Simulation summary

DFT (r2SCAN) gives Sn substituting for Cu at the Σ5 (310)[001] symmetric tilt grain boundary in θ-CuAl2 (1.1 solute atoms per nm²) (remark: not checked against measurements; may include another fault beside the boundary) a segregation energy from the same sort of site in bulk CuAl2 (negative if bound) (most stable site) of -0.34 eV.